Calculated properties

Co2AsO6 [#162] by r2SCAN => DOS near E_F (about ±0.2 eV) 0.464 states/eV per atom, degree of spin polarisation around E_F -93.15 %, highest spin magnetic moment among all atomic sites 0.277 Bohr magnetons